Crystal	Case	Method	Remark	Shortest bond from adsorbate Si to surface Co [Å]	Shortest bond from adsorbate Si to surface Si [Å]	Shortest bond from adsorbate H to surface Si [Å]	Shortest bond from adsorbate H to surface Co [Å]	Longest Si-H bond length within the adsorbate [Å]	Longest Si-Si bond length within the adsorbate [Å]
SiH₃SiHSiH₃ adsorbed on the CH₂CHCH₂-precovered (3.4 nm⁻²), Co/Si-terminated CoSi(100) surface	A = 1.17 nm²	rev-vdW-DF2	the layer rearranges into a higher form than its reference, and a lower one may exist	2.23	2.54	1.90	1.51	1.84	2.39